Compound, Symmetry, Case, Functional, Remark, Result, measured
Ba2PtCuN, P4/mmm, -, vdW-DF-cx, -, DOS within ~0.2 eV of EF 0.407 states/eV per atom, -
Mg2Pd3Sb, P-3m1, -, DFT-PBEsol, -, stiffness matrix element C33 203.2 GPa; stiffness matrix element C44 31.77 GPa; direction-averaged Drude plasma frequency 5.748 eV; free-carrier plasma energy in the ab plane 5.710 eV; Drude plasma energy ħω_p along the c axis 5.823 eV; direction-averaged resistivity scaling figure of merit (ρ0λ) 11.79 10⁻¹⁶ Ω m², -
NbRu2Mn, Fm-3m, -, DFT-HSE06, "doubtful: the average over energy may be far from the value at the Fermi level itself, and can even change the other way", DOS within ~0.4 eV of EF 0.532 states/eV per atom, -
YGe3, Cmcm, "+2% uniaxial strain along [010], other dimensions held", CHGNet 0.3.0 (machine-learned potential), -, strain-induced change in total energy 2.057 meV per atom; uniaxial tensile stress (negative in compression) 1.451 GPa, -
YScInAl, P4mm, -, SevenNet-0 (machine-learned potential), without LO-TO splitting, highest Γ-point phonon frequency 194 cm-1, -
LaPtCu2, R3m, -, BLYP, -, volume per atom 21.0 Å^3/atom, -
H5NF2, Imm2, -, PBEsol+D3(BJ), -, calculated VBM–CBM gap 6.83 eV, -
Si2Te3, R-3m, keeping the Ge2Te3 lattice, DFT-HSE06, -, calculated VBM–CBM gap 0.00 eV, unstrained Si2Te3 (P-31c): band gap 2.2 eV